Simulation summary

With PBEsol on HSE06 geometries, we obtain for a complex of substitutional carbon on the oxygen site and substitutional carbon on the oxygen site (C$_\text{O}$–C$_\text{O}$) in alpha-Al$_2$O$_3$ (R$\bar{3}$c) (charge -1, spin 1/2, about C1 symmetry, nucleus: Al with 3 O at 1.79 to 1.84 Å and 2 C at 1.93 to 1.95 Å, 1.95 Å from the atom with the most spin) an aluminum-27 nuclear quadrupole coupling eQV_zz/h of -11.9 MHz and an atomic spin population (Voronoi partitioning) of 0.095 electrons. Calculations on a complex of substitutional gallium on the aluminum site and the nitrogen vacancy (Ga$_\text{Al}$–V$_\text{N}$) in wurtzite AlN (charge -2, spin 1/2, about Cs symmetry, nucleus: Al with 4 N at 1.88 to 1.91 Å, 3.32 Å from the atom with the most spin, mean of 2 alike) with HSE yield an aluminum-27 nuclear quadrupole coupling eQV_zz/h of -3.08 MHz, an electric field gradient asymmetry parameter of 0.71, an atomic spin population (Voronoi partitioning) of 0.006 electrons, an atomic s spin population ρ$_s$ (PAW sphere) of 0.002 electrons and a net p-electron spin within the atom's projector augmented-wave sphere of 0.002 electrons.